Calculated properties

[optB88-vdW] CuGe4Se3Te2 (space group I4mm, no. 107), at 2 GPa: DOS within ~0.2 eV of EF = 0.461 states/eV per atom
[r2SCAN] Cu2Al (space group I4/mmm), on the lattice of Ni2Al: DOS within ~0.2 eV of EF = 0.220 states/eV per atom, Fermi-surface average of vF = 11.65 10⁵ m/s, Hill shear modulus = 55.06 GPa, isotropic Young's modulus in the Voigt–Reuss–Hill (VRH) scheme = 151.1 GPa, second-order elastic constant C11 = 270.3 GPa, second-order elastic constant C12 = 190.1 GPa
[HSE06] TaV7 (space group I4/mmm, no. 139): DOS within ~0.2 eV of EF = 1.258 states/eV per atom
[WC] CoCuInSb (space group P2/m), -0.8% uniaxial strain along [010]: DOS within ~0.2 eV of EF = 0.557 states/eV per atom
[HSE06] Ta4W (space group I4/m): DOS within ~0.2 eV of EF = 0.796 states/eV per atom
[PBEsol] FePd7 (space group I4/mmm): DOS within ~0.2 eV of EF = 1.067 states/eV per atom, spin polarisation of the electronic states near the Fermi level = -22.60 %, largest atomic spin magnetic moment = 3.340 μ_B
[GFN1-xTB (tight binding)] B4N3Sb (space group Amm2, no. 38): DOS within ~0.2 eV of EF = 0.200 states/eV per atom
[BLYP] Ag3Cu4 (space group I4/mmm, no. 139): DOS within ~0.2 eV of EF = 0.291 states/eV per atom
[optB88-vdW] BaPbRuGe2 (space group I4mm, no. 107): DOS within ~0.2 eV of EF = 0.698 states/eV per atom
[HSE06] InGaAsSb (space group P4/mmm, no. 123): DOS within ~0.2 eV of EF = 0.449 states/eV per atom, Fermi-surface average of vF = 9.625 10⁵ m/s
[LAK] CaF2-type platinum dialuminide, +2% uniaxial strain along [111], other dimensions held: DOS within ~0.2 eV of EF = 0.382 states/eV per atom, Fermi-surface average of vF = 10.29 10⁵ m/s, strain energy = 4.619 meV/atom, uniaxial stress (tension positive) = 4.122 GPa
[WC] Ti4Pd2Si3Ge (space group Amm2, no. 38): DOS within ~0.2 eV of EF = 0.549 states/eV per atom
[r2SCAN+rVV10] La2Pd4Pt2In (space group C2/m, no. 12): DOS within ~0.2 eV of EF = 0.395 states/eV per atom
[GAM] MgPd5Al2 (space group I4/mmm, no. 139): DOS within ~0.2 eV of EF = 0.364 states/eV per atom
[PBEsol] anti-NiAs-type niobium mononitride, +3% uniaxial strain along [11-20], other dimensions held: DOS within ~0.2 eV of EF = 0.224 states/eV per atom, Fermi-surface average of vF = 4.635 10⁵ m/s, strain energy = 17.18 meV/atom, uniaxial stress (tension positive) = 17.00 GPa
[AM05] TiMnCoGa (space group F-43m, no. 216), -1.6% biaxial strain in the (001) plane: DOS within ~0.2 eV of EF = 1.049 states/eV per atom, Fermi-surface average of vF = 1.324 10⁵ m/s, spin polarisation of the electronic states near the Fermi level = -87.67 %, largest atomic spin magnetic moment = 0.838 μ_B
[r2SCAN] WCu (space group Pmma): DOS within ~0.2 eV of EF = 0.568 states/eV per atom, Fermi-surface average of vF = 4.849 10⁵ m/s
[r2SCAN+rVV10] LaPtAl (space group C2/m, no. 12): DOS within ~0.2 eV of EF = 0.541 states/eV per atom
[SOGGA] CoNiPt2 (space group P-6m2, no. 187): DOS within ~0.2 eV of EF = 1.251 states/eV per atom, spin polarisation of the electronic states near the Fermi level = -68.80 %, largest atomic spin magnetic moment = 1.917 μ_B
[LDA (VWN)] NbIr2 (space group Cmcm): DOS within ~0.2 eV of EF = 0.873 states/eV per atom
[r2SCAN+rVV10+SOC] Mo3Ru4Ti (space group I4/mmm, no. 139): DOS within ~0.2 eV of EF = 0.769 states/eV per atom
[N12] Ni5In3 (space group Cmmm, no. 65), +1.6% biaxial strain in the (010) plane: DOS within ~0.2 eV of EF = 0.572 states/eV per atom
[MS1] CoNb (space group Pm-3m, no. 221), on the lattice of CoV: DOS within ~0.2 eV of EF = 0.444 states/eV per atom, Fermi-surface average of vF = 6.212 10⁵ m/s, spin polarisation of the electronic states near the Fermi level = 25.88 %, largest atomic spin magnetic moment = 1.472 μ_B
[BEEF-vdW] VNi2Si (space group P21/m): DOS within ~0.2 eV of EF = 0.700 states/eV per atom